Task: estimate the r²SCAN+rVV10 result for the reaction PH2(tBu) → C4H10P* + H* (by P-H scission, with the H going to the surface's O, opening one of the surface's Si-O bonds; PH2(tBu) = (tert-butyl)phosphine) on amorphous SiO2 film surface with an areal OH density of 4.1/nm² (1.45 nm² supercell) (remark: one patch of a glass that a learned potential made; the slab has a lower form).
Answer: H-O distance at the transition state (a bond that the reaction forms) 1.25 Å, P-Si distance at the transition state (a bond that the reaction forms) 2.32 Å, P-H distance at the transition state (a bond that the reaction breaks) 1.65 Å, O-Si distance at the transition state (a bond that the reaction breaks) 1.95 Å and lower bound on the transition state's imaginary frequency 1154 cm-1

Task: estimate the r²SCAN+rVV10 result for the reaction BuPO3H2 → O2P(OH)Bu* + H* (by O-H scission; BuPO3H2 = butylphosphonic acid) on amorphous Al2O3 film surface with an areal OH density of 7.2/nm² (1.11 nm² supercell) (remark: one patch of a glass that a learned potential made; other bonds change too; the slab has a lower form).
Answer: H-O distance at the transition state (a bond that the reaction forms) 1.27 Å, O-Al distance at the transition state (a bond that the reaction forms) 1.86 Å, O-H distance at the transition state (a bond that the reaction breaks) 1.18 Å and lower bound on the transition state's imaginary frequency 524 cm-1

Task: estimate the r²SCAN+rVV10 result for the reaction O-H* + RuO4 → O-RuO3(OH)* on amorphous HfO2 with 6.7 OH per nm² (1.19 nm² cell) (remark: one patch of a glass that a learned potential made).
Answer: H-O distance at the transition state (a bond that the reaction forms) 1.18 Å, Ru-O distance at the transition state (a bond that the reaction forms) 2.03 Å, O-H distance at the transition state (a bond that the reaction breaks) 1.24 Å, lower bound on the transition state's imaginary frequency 1383 cm-1 and zero-point correction to the transition-state energy (relative to the separated reactants) -0.08 eV